{"formula": "B1 magnesium oxide", "case": "P on the O site (P_{O}), charge 0, spin 1/2, about D3d symmetry, nucleus: Mg with 5 O at 1.95 to 2.18 Å and 1 P at 2.31 Å, 2.31 Å from the atom with the most spin, mean of 6 alike", "xc": "DFT-HSE06", "remark": "the isotropic part lacks core polarization", "²⁵Mg isotropic hyperfine coupling constant [MHz]": -4.09, "anisotropic ²⁵Mg hyperfine coupling constant b (A∥ = a + 2b) [MHz]": -0.96}